Computed values

1. low-density amorphous InGaZnO$_{4}$ (4.75 g/cm³), O atom (of a hydroxyl; neighbours Zn at 2.02 Å (which has 4 O), Zn at 2.12 Å (4 O), In at 2.15 Å (5 O); H at 0.978 Å; 0.98 Å from the defect) at interstitial H (charge +1; as a hydroxyl; nearest metals Zn at 2.3 Å, Zn at 2.4 Å, In at 2.6 Å, Zn at 2.7 Å and Ga at 2.9 Å): DFT-r2SCAN (remark: not checked against measurements; a learned potential made the glass; without the cell's charged background, about 0.2 eV higher per unit of positive charge; with the core hole its sign may differ) initial-state O 1s core-level shift (CLS) from the mean O binding energy in the defect-free film 1.17 eV, defect-induced initial-state shift in the O 1s binding energy of the same atom 1.92 eV